First-principles data

Calculations on a ferroelectric o-phase (Pca21) Hf0.5Zr0.5O2 (001) layer between two grounded Ti-terminated TiN (111) contacts (8 cation planes thick, ordered alloy, rock-salt TiN strained to fit the film, single domain, polarization counted from cubic fluorite, with Al in place of all the outermost cations and 1/2 O removed for each outermost cation at its top interface, polarized away from the top interface, at the interface that the polarization points away from) with r²SCAN+rVV10 (remark: not checked against measurements; the film became distorted at an interface; the film reconstructed here) yield an interfacial O–Ti contact density (O in the film, Ti in the electrode) of 15.1 per nm², a shortest contact distance between film O and electrode Ti atoms of 2.04 Å, an average O(film)–Ti(electrode) bond length of 2.11 Å, an interfacial Al–Ti contact density (Al in the film, Ti in the electrode) of 15.1 per nm², a shortest contact distance between film Al and electrode Ti atoms of 2.77 Å and an average Al(film)–Ti(electrode) bond length of 3.13 Å.